Computed values

r2SCAN+rVV10 predicts that amorphous Si79Ca21 oxynitride with 36% N (remark: a learned potential made the glass; this method failed its lab check; its conductivities tend to be low) has a κAF(300 K) of 0.965 W/m-K and a thermal diffusivity D at T = 300 K of 0.490 mm²/s.